Calculated properties

According to r2SCAN molecular dynamics, the recoil ejection of MoBr from the surface of pristine Mo(110) after an uptake of 3.6 Br atoms nm⁻² (recoil of 9.744 eV along the outward normal given to the entire MoBr group with the ligands it shares with neighbours, 10 Mo–Mo and 2 Br–Mo surface bonds, Mo 2.07 Å beneath the top atom, cell area 0.84 nm², 0 K, one trajectory) has a force on the MoBr group directed back towards the surface at 169.7 fs of 1.56 eV/Å, a force on the MoBr group directed back towards the surface at 229.36 fs of 0.78 eV/Å and a force on the MoBr group directed back towards the surface at 313.36 fs of 0.22 eV/Å.